Task: estimate the DFT-LDA result for Sn substituting for Ga in GaAlNP in Pmm2 (1 in 8).
Answer: substitution energy E_sub 1.29 eV

Q: What does GGA-PBE give for an oxygen atom occupying a nitrogen lattice site in cubic gallium nitride (1 in 16) (remark: doubtful)?
A: The substitution energy E_sub is -1.07 eV.

Task: estimate the PET-OMAD-S (machine-learned potential) result for W substituting for Zr in ZrNb3C4 in R-3m (1 in 4).
Answer: substitution energy E_sub 2.35 eV

Q: What does MACE-MPA-0 (machine-learned potential) give for an antimony atom occupying a tin lattice site in Si₂GeSn in #115 (under +2% of biaxial strain in the (001) plane, 1 in 8)?
A: The substitution energy E_sub is 0.19 eV.

Q: What does AM05 give for Sc substituting for Zr (site 2 of 4) in Zr4PtPd3Si4 in Pm (1 in 8) (remark: doubtful: it includes the strain energy of another functional's geometry)?
A: The substitution energy E_sub is 0.21 eV.

Q: What does GGA-PBEsol give for a nitrogen atom occupying an oxygen lattice site in InCu₃O₂ in #166 (1 in 8)?
A: The substitution energy E_sub is 2.36 eV.

Task: estimate the MACE-MPA-0 (machine-learned potential) result for Pd substituting for Rh in Ti2Ru3RhAl2 in P4/mmm (1 in 4).
Answer: substitution energy E_sub 0.61 eV

Task: estimate the PET-OMat-S (machine-learned potential) result for an arsenic atom occupying a sulfur lattice site (site 2 of 5) in Sn₃S₅Se in #156 (1 in 20) (remark: doubtful: it includes the strain energy of another functional's geometry).
Answer: substitution energy E_sub 1.68 eV

Task: estimate the revTPSS result for a germanium atom occupying an aluminum lattice site in cubic Laves phase yttrium dialuminide (1 in 16) (remark: doubtful: it includes the strain energy of another functional's geometry).
Answer: substitution energy E_sub -0.38 eV

Q: What does r2SCAN+D3(BJ)+SOC give for a phosphorus atom occupying a sulfur lattice site (next to 3 W) in WNbS₂Se₂ in #156 (1 in 8) (remark: doubtful: it includes the strain energy of another functional's geometry)?
A: The substitution energy E_sub is 1.82 eV.

Task: estimate the GGA-PBEsol result for a germanium atom occupying an indium lattice site in wurtzite indium nitride in #186 (1 in 18).
Answer: substitution energy E_sub -0.38 eV

Task: estimate the PET-OMat-S+D3(BJ) (machine-learned potential) result for a tin atom occupying a gallium lattice site (next to 1 Ga and 3 Se) in In₂Ga₂SSe₃ in #156 (1 in 8).
Answer: substitution energy E_sub 0.80 eV

Task: estimate the r2SCAN+rVV10 result for Hf substituting for Ta (site 3 of 3) in Ta3VO10 in Amm2 (1 in 9) (remark: doubtful: it includes the strain energy of another functional's geometry).
Answer: substitution energy E_sub 0.76 eV

Task: estimate the GGA-PBEsol result for a tellurium atom occupying an antimony lattice site in In₂AlAs₂Sb in #156 (under -1.6% of biaxial strain in the (0001) plane (on the ordered crystal's own axes), 1 in 4) (remark: doubtful).
Answer: substitution energy E_sub -0.06 eV

Q: What does r²SCAN give for As substituting for Ge (4-fold site) in Ge2Si7C3 in Cm (1 in 6)?
A: The substitution energy E_sub is 0.00 eV.

Task: estimate the BLYP result for a silver atom occupying a lithium lattice site in LiPdAl₂ in #225 (1 in 8) (remark: doubtful).
Answer: substitution energy E_sub 1.14 eV

Q: What does GGA-PBE give for a selenium atom occupying a tellurium lattice site in 2H-tungsten ditelluride in #194 (1 in 16) (remark: doubtful: it includes the strain energy of another functional's geometry)?
A: The substitution energy E_sub is -0.72 eV.

Q: What does PET-MAD-S 1.6 (machine-learned potential) give for N substituting for S (site 1 of 3) in In4SeS3 in Pm (1 in 12) (remark: doubtful: it relaxed to a cell whose proportions differ from the given one's by over 8%)?
A: The substitution energy E_sub is 2.47 eV.

Task: estimate the r²SCAN result for Zn substituting for Al in YInScAlO6 in R3 (1 in 4).
Answer: substitution energy E_sub 6.28 eV

Q: What does r2SCAN+D3(BJ) give for a phosphorus atom occupying a nitrogen lattice site (site 2 of 6) in Ga₄ScAlN₆ in #8 (1 in 18)?
A: The substitution energy E_sub is 3.86 eV.

Task: estimate the SevenNet-l3i5 (machine-learned potential) result for Bi substituting for Si in CoNi3Si8 in Pm-3m (1 in 16).
Answer: substitution energy E_sub 2.60 eV

Task: estimate the r²SCAN result for N substituting for S (next to 2 Zn) in MgCd2ZnS2O2 in Amm2 (1 in 8) (remark: doubtful: it includes the strain energy of another functional's geometry).
Answer: substitution energy E_sub 4.23 eV

Q: What does PET-OMat-S (machine-learned potential) give for a cobalt atom occupying a palladium lattice site in LiPd₂Sn in #225 (1 in 16)?
A: The substitution energy E_sub is 1.38 eV.

Task: estimate the DFT-LDA result for a phosphorus atom occupying a germanium lattice site (next to 1 Ge and 3 Si) in Ge₃Si in #160 (1 in 21) (remark: doubtful).
Answer: substitution energy E_sub 0.43 eV